Calculated properties

Crystal & Space group & System & observed & Theory & Remark & Result \\
\hline
TiFePtNi & P4mm & on the lattice of MnFePtNi & - & r2SCAN & - & average distance from each atom to its closest neighbor 2.541 angstrom; average distance from the Ti site to its 14 nearest neighbors 2.788 angstrom \\
orthorhombic Au$_5$Mn & Amm2, #38 & - & - & HSE06 & doubtful: it includes the strain energy of another functional's geometry & heat of formation -0.15 eV atom⁻¹ \\
tetragonal Cu$_2$AgScF$_8$ & I$\bar{4}$, #82 & (001) in-plane biaxial strain of +3.6% & - & r2SCAN+D3(BJ)-ATM & - & largest local magnetic moment (spin contribution) 0.769 Bohr magnetons; energy relative to the unstrained structure 15.34 meV per atom; mean in-plane stress (negative in compression) 5.557 GPa \\
monoclinic Ta$_5$Zr$_3$Si$_8$ & Pm, #6 & - & - & WC & - & volume 15.9 Å³/atom \\
BaAuPdGe₂ & #119 & - & - & r2SCAN & - & ρ 8.793 g/cm³; average distance from each atom to its closest neighbor 2.786 angstrom; unit-cell edge length a 4.595 angstrom; unit-cell parameter c 10.48 angstrom; average distance from the Pd site to its 4 nearest neighbors 2.612 angstrom \\
hexagonal SrHOF & P6$_3$mc, #186 & +3% [1$\bar{1}$00]/[11$\bar{2}$0] shear strain & - & WC & doubtful & directionally averaged hole effective mass (harmonic mean) 4.619 m0 \\
orthorhombic Ag$_3$Pt$_3$La$_2$ & Amm2, #38 & - & - & PBEsol & - & volume 20.5 Å³/atom \\
cubic LaB$_6$ & Pm$\bar{3}$m, #221 & - & bulk modulus = 170 GPa (single crystal, 200 K, ultrasonic) & PBEsol & - & K$_0$ 181 GPa \\
Mo$_2$WS$_6$ & - & isolated sheet, ε$_{biax}$ = +1.5% in plane & - & PBEsol & - & directionally averaged hole effective mass (harmonic mean) 3.820 m0; energy relative to the unstrained structure 6.819 meV per atom; mean normal membrane stress (tension positive) 2.494 N/m \\
tetragonal BiPOS$_2$ & P4/nmm, #129 & - & - & MACE-MPA-0+D3(BJ) (machine-learned potential) & - & volume 18.0 Å³/atom \\
CsCl-type CsBr & Pm$\bar{3}$m, #221 & (110) in-plane biaxial strain of -0.8% & - & PBEsol & - & electron effective mass m* 0.29 m0 \\
Cs3K2AuBi2 & R-3m & - & - & LDA & - & calculated direct gap E$_g$,dir 0.692 eV \\
trigonal Mo$_2$NbS$_3$Se$_3$ & P3m1, #156 & -0.5% [1$\bar{1}$00] uniaxial strain & - & HSE06+D3(BJ) & - & DOS within ~0.2 eV of E$_F$ 0.201 states/eV per atom \\
hexagonal SnInCu$_6$ & P$\bar{6}$m2, #187 & - & - & PBEsol & without LO-TO splitting & ω$_{max}$(Γ) 228 cm^-1 \\
rhombohedral CoTaSi & R$\bar{3}$m, #166 & - & - & r2SCAN & - & volume 15.1 Å³/atom \\
trigonal GaIn$_7$Se$_4$S$_4$ & P3m1, #156 & +0.75% [0001] uniaxial strain & - & PET-OMat-S+D3(BJ) (machine-learned potential) & - & energy relative to the unstrained structure 0.169 meV per atom; uniaxial stress σ (positive in tension) 0.250 GPa \\
AgAl4 & R-3m & - & - & RPA@r2SCAN & - & heat of formation -0.01 eV atom⁻¹ \\
orthorhombic NiNb & Pmma, #51 & +2.4% [001] uniaxial strain & - & PET-OMat-S (machine-learned potential) & - & volume 14.5 Å³/atom \\
orthorhombic Ga$_2$BPAs$_2$ & Imm2, #44 & (001) in-plane biaxial strain of +1% & - & evGW0@r2SCAN & - & calculated direct gap E$_g$,dir 1.386 eV \\
hexagonal BiPbRb & P6$_3$mc, #186 & - & - & MVS & - & calculated energy gap 0.46 eV \\
cubic Lu$_3$Si & Pm$\bar{3}$m, #221 & - & - & LAK & - & calculated energy gap 0.00 eV \\
trigonal MoTaSi$_3$C$_5$ & P3m1, #156 & - & - & r2SCAN & - & DOS within ~0.2 eV of E$_F$ 0.299 states/eV per atom \\
orthorhombic MoBiN$_3$ & Ama2, #40 & +2% [100] uniaxial strain & - & SCAN & - & directionally averaged hole effective mass (harmonic mean) 0.472 m0 \\
tetragonal CoTa & P4/mmm, #123 & - & - & LDA+SOC & - & DOS within ~0.2 eV of E$_F$ 1.029 states/eV per atom \\
monoclinic Li$_3$YLa$_2$O$_6$ & C2/m, #12 & - & - & PBEsol & - & heat of formation -2.83 eV atom⁻¹ \\
MgPb3Sn2S6 & P3m1 & -1.5% biaxial strain in the (0001) plane, other dimensions held & - & HSE06 & doubtful: so small a gap may close between the k-points & calculated energy gap 0.07 eV \\
tetragonal Ga$_5$IrU & P4/mmm, #123 & +1.5% [100] uniaxial strain & - & SevenNet-0 (machine-learned potential) & without LO-TO splitting & ω$_{max}$(Γ) 219 cm^-1 \\
orthorhombic Ni$_7$Co$_3$ & Amm2, #38 & +2% [100] uniaxial strain & - & PBEsol & - & volume 10.4 Å³/atom \\
PbGeTe6 & P4/mmm & - & - & LDA & - & DOS within ~0.2 eV of E$_F$ 0.408 states/eV per atom \\
tetragonal MoZr$_2$Ca & P4/mmm, #123 & - & - & PET-OMat-S (machine-learned potential) & without LO-TO splitting & ω$_{max}$(Γ) 191 cm^-1 \\
orthorhombic Sb & Cmmm, #65 & - & Sb (antimony, A7 (arsenic type), R-3m): density = 6.7 g/cm³ & PBEsol & - & ρ 7.038 g/cm³; average distance from each atom to its closest neighbor 3.041 angstrom; unit-cell edge length a 4.337 angstrom; cell length b 4.356 angstrom; unit-cell parameter c 3.041 angstrom; average distance from the Sb site to its 6 nearest neighbors 3.063 angstrom \\
trigonal CuBaTeO$_6$ & P312, #149 & - & - & revTPSS & - & DOS within ~0.2 eV of E$_F$ 0.519 states/eV per atom \\